DFT results

[PBEsol] MgCdSe2 in R3m, (11-20) surface, 8.6 Å film: theoretical bandgap = 1.9 eV
[PBEsol] Na₂K₂AsCl in Pmn2₁, no. 31: Debye temperature from elastic wave velocities = 186.3 K
[PBE] ordered Al₀.₅Ga₀.₅N in P3m1, no. 156, (11-20) surface plane, 9.4 Å film: ionisation energy = 5.8 eV
[rigid-ion Morse (force field)] Fe₂O₃ in R-3c, no. 167, (0001) surface plane, 8.9 Å film: surface energy = 3.7 J/m2 [expt.: Fe2O3 (haematite, R-3c): mean surface energy = 1.357 J/m² (surface free energy in vacuo)]